Simulation summary

When a S-on-O substitution (SO) in ordered Hf0.5Zr0.5O2 [Pc] (polar orthorhombic phase, Hf and Zr in alternate (001) planes, charge +3, spin 1/2, on the O site with 2 Hf and 1 Zr at a mean 2.11 Å, about C1 symmetry, nucleus: O with 2 Hf at 2.11 to 2.43 Å and 2 Zr at 2.24 to 2.27 Å, 2.54 Å from the atom with the most spin) is calculated with r2SCAN on HSE06 geometries (remark: this charge is never the stable one; in a test radical the isotropic part was over 25% off the all-electron value), the a_iso(¹⁷O) is -9.39 MHz and the ¹⁷O dipolar hyperfine coupling T (A∥ = a_iso + 2T) is -4.32 MHz. We ran optB88-vdW//rev-vdW-DF2 on cyclo[C(CH3)N(CH3)SiHN(CH3)] adsorbed on Ni(111) (remark: the same calculation in rev-vdW-DF2 missed its lab check; some starts fell apart, so it may be short-lived) and found that its formation energy ΔE_f with respect to gaseous CH4, NH3, SiH4 and H2 is 2.38 eV.